Zr3TaN2 in Cmcm by r²SCAN => formation enthalpy -1.3 eV per atom
ordered In0.5Al0.5Sb in P-4m2 by r²SCAN+SOC (remark: doubtful: it includes the strain energy of another functional's geometry) => formation enthalpy -0.2 eV per atom
K2NaGa3Te6 in C2/m by r²SCAN => formation enthalpy -0.6 eV per atom
La3Al2Ga2 in Immm by PBEsol => formation enthalpy -0.5 eV per atom
TaWN2 in P3m1 by MACE-MPA-0 (machine-learned potential) => formation enthalpy -0.5 eV per atom
Cd2ZnS3 in Pmn2_1 by r²SCAN => formation enthalpy -0.9 eV per atom
Sn6B3O9BrCl2 in R3 by HSE06 => formation enthalpy -1.7 eV per atom
HfGeO4 (hafnium germanate) in I4_1/amd by PBEsol => formation enthalpy -2.6 eV per atom